Calculations on Ba$_{3}$MgAg$_{2}$ intermetallic (space group #123) with MN15-L yield a density of states within about 0.4 eV of the Fermi energy of 0.997 states/eV per atom.
With HISS, we obtain for the (1 0 0) surface plane of cesium cadmium arsenide CsCdAs (space group #129) (6.9 Å film) a calculated E$_{g}$^dir of 1.072 eV.
With HSE06+D3(BJ), we obtain for the lead manganese bromide PbMn$_{2}$Br$_{6}$ (space group #12) a maximum local spin moment of 4.662 μB.
With DFT-PBEsol, we obtain for the (100) surface of MgCoB (space group P4/nmm) (10.5 Å film) a calculated band gap of 0.00 eV.
With DFT-PBEsol, we obtain for neutral $\mathrm{N_{i}}$ in titanium nitride Ti$_{4}$N (space group #65) (30-atom cell, Ti-rich) a ΔE$_{f}$ of -0.37 eV.
With DFT-PBEsol, we obtain for Ag$_{2}$La$_{4}$HgSn intermetallic (space group #47) a bulk modulus K of 57 GPa.
With DFT-r2SCAN, we obtain for the (10$\bar{1}$0) surface plane of hafnium tin germanide Hf$_{6}$Sn$_{2}$Ge (space group #189) (6.5 Å film) an average nearest-neighbor distance of 2.805 Å, a film thickness (nucleus to nucleus) of 4.776 Å and a shortest interatomic distance of 2.715 Å.
Calculations on $\mathrm{Ca_{Ba}}$ in barium gold gallium antimonide Ba$_{2}$Au$_{4}$Ga$_{3}$Sb (space group #21) (1 in 6) with DFT-r2SCAN yield a density of states within about 0.4 eV of the Fermi energy of 0.445 states/eV per atom.